DFT results

Lu-Ta-Os-Sn compound LuTaOs4Sn2 (space group P4/mmm), (113) slab
functional: r²SCAN
workfunction: 4.16 eV

Y2Cu5Bi (space group Imm2)
functional: r²SCAN
volume: 18.8 Å³/atom

In2SbTe5 (space group P-3m1)
functional: r2SCAN+rVV10
volume: 34.5 Å³/atom

Ge4Li8Mn3O15 (space group Cm)
functional: r2SCAN+U
remark: the magnetic order is undecided
largest atom-resolved magnetic moment: 3.91 μB
magnetisation μ_0M: 0.17 T
ferromagnetic stabilization energy relative to the lowest competing magnetic order: -172 meV per magnetic atom

α′-CoFe, (210) slab
functional: r²SCAN
workfunction: 4.34 eV

BBe5NO5 (space group P3m1)
functional: HSE06
calculated band gap E_g: 8.61 eV

thulium scandium sulfide (TmScS3) (space group Pnma)
functional: HSE06
remark: 4f levels left out
calculated smallest direct gap: 2.96 eV

molybdenum sulfide (Mo2S5) (space group Cmcm)
functional: r2SCAN+rVV10
magnetization M: 0.00 μB/atom

As2Cu2MnO8Zn (space group P1)
functional: r2SCAN+U
density: 4.54 g cm⁻³
energy above the lowest-energy combination of other phases: 75 meV atom⁻¹

lutetium molybdenum oxide (Lu2MoO5) (space group P4/m)
functional: r²SCAN
magnetization M: 0.00 μB/atom

C5Ca2Co5LuY2 (space group P-4m2), double counting: fixed, bands: r2scan, kelvin: 600
functional: r2SCAN+DMFT at 600 K with a fixed double counting, paramagnetic
band gap of the paramagnetic state from DMFT: 0.0 eV
largest persistent on-site moment along one axis in the paramagnetic DMFT solution: 0.68 μB
maximum instantaneous local moment along a single axis (DMFT): 1.50 μB

magnesium chromium selenide (MgCr3Se4) (space group Pm-3m)
functional: r²SCAN
remark: the magnetic order is undecided
largest atom-resolved magnetic moment: 3.67 μB
magnetisation μ_0M: 0.30 T
unsigned degree of spin polarisation at E_F: 34 %
ferromagnetic stabilization energy relative to the lowest competing magnetic order: -3 meV per magnetic atom

titanium vanadium molybdenum telluride (Ti2VMoTe5) (space group P-1)
functional: r2SCAN+rVV10
E_f: -0.63 eV atom⁻¹

B2MoO6 (space group P1), (100) slab
functional: r²SCAN
remark: perhaps lowered by a distortion
surface energy σ: 0.47 J m-2

tungsten iron silicide (WFeSi2) (space group P-6m2)
functional: r²SCAN
largest atom-resolved magnetic moment: 1.86 μB
magnetisation μ_0M: 0.39 T
unsigned degree of spin polarisation at E_F: 16 %
ferromagnetic stabilization energy relative to the lowest competing magnetic order: 8 meV per magnetic atom

Nb3Ge5 (space group C2)
functional: r²SCAN
volume: 16.3 Å³/atom